With r2SCAN, we obtain for interstitial N paired with V substituting for Cu in cubic Cu [#225] (separated by 3.04 Å, 3 host atoms adjacent to both, 6 Cu around N, 108-site supercell) a d_min(N-Cu) of 1.91 Å.